Computed values

[HISS] an O vacancy near the interface of amorphous HfO2 on amorphous Al2O3, 0.9 Å into the amorphous HfO2 from interface 1 (remark: one site in one model; a metastable level in HSE06; the defect moves or rebonds away from this site; a nearby site is lower; a lower state of another sort isn't counted; a lower structure may be missing; the same calculation in HSE06 missed its lab check): E(+2/+1) − EV, with EV of amorphous HfO₂ = 5.64 eV
[HISS] vacant O site near the boundary between non-crystalline HfO₂ and non-crystalline SiO₂ (model 2), depth in a-HfO₂ = 1.0 Å, relative to interface 1 (remark: one site in one model; the same calculation in HSE06 missed its lab check): E(+1/0) − EV, with EV of amorphous HfO₂ = 4.47 eV